Simulation summary

Calculations on a (110)-oriented surface of LaSi<sub>2</sub> (lanthanum disilicide) [P4<sub>3</sub>32] with r2SCAN meta-GGA yield a surface energy per unit area of 0.61 J m-2.
With r2SCAN+rVV10, we obtain for a (100)-oriented surface of CaPtBi [F-43m] a surface energy per unit area of 1.00 J m-2.
Calculations on a (20-1)-oriented surface of Zr<sub>4</sub>W<sub>3</sub>Re<sub>5</sub> [Pm] with r2SCAN meta-GGA yield a surface energy per unit area of 3.07 J m-2.
With r2SCAN meta-GGA, we obtain for a (010)-oriented surface of Na<sub>2</sub>ZnSiO<sub>4</sub> (sodium zinc orthosilicate) [Pc] a surface energy per unit area of 0.69 J m-2.
Calculations on a (001)-oriented surface of CaYSi<sub>2</sub> [Amm2] with r2SCAN meta-GGA yield a surface energy per unit area of 0.80 J m-2.
With r2SCAN meta-GGA, we obtain for a (111)-oriented surface of Pt<sub>3</sub>Al<sub>7</sub> [Im-3m] a surface energy per unit area of 1.31 J m-2.
With r2SCAN+U, we obtain for the (010) surface of HgMoO4 [C2/c] a surface energy per unit area of 0.37 J m-2.
Calculations on a (100)-oriented surface of tetragonal magnesium fluoride with r2SCAN meta-GGA yield a surface energy per unit area of 0.88 J m-2.
Calculations on a (101)-oriented surface of LiCuBeSnS<sub>4</sub> [I-4] with r2SCAN meta-GGA yield a surface energy per unit area of 0.55 J m-2.
With r2SCAN meta-GGA, we obtain for a (101)-oriented surface of Na<sub>3</sub>AlO<sub>2</sub>(O<sub>2</sub>) [Imma] a surface energy per unit area of 0.48 J m-2.
With r2SCAN+rVV10, we obtain for a (331)-oriented surface of Rh<sub>8</sub>CdZn<sub>7</sub>Sb<sub>8</sub> [Fm-3m] a surface energy per unit area of 1.21 J m-2.
With r2SCAN meta-GGA, we obtain for the (01-15) surface of Ag2VO4 [R-3m] a surface energy per unit area of 0.58 J m-2.